Calculated properties

According to vdW-DF3-opt2, MoPt₃Pd₃(0001) (space group P6₃/m) (slab thickness = 11.2 Å) has a surface energy σ of 2.05 J m-2.
At the DFT-HSE06 level, Sr₆RhGa₂(10-10) (space group P-62m) (slab thickness = 7.6 Å) (remark: doubtful: it includes the strain energy of another functional's geometry) shows a surface energy σ of 0.50 J m-2.
According to DFT-PBEsol, the (11-20) surface of Cd2Zn2S3Se (space group R3m) (6.0 Å film) has a surface energy σ of 0.45 J m-2.
At the MS1 level, the (110) surface of LaZnAl (space group C2/m) (15.8 Å film) (remark: doubtful: it includes the strain energy of another functional's geometry) shows a surface energy σ of 1.29 J m-2.